Q: What does PBEsol give for C1 Cu1 N1 Se1 [Cmc21]?
A: The volume per atom is 19.1 A^3/atom.